Simulation summary

compound & space group & method & volume [Å³/atom] \\
\hline
Pb$_{6}$SnTe$_{7}$ & R$\bar{3}$m & PBEsol & 33 \\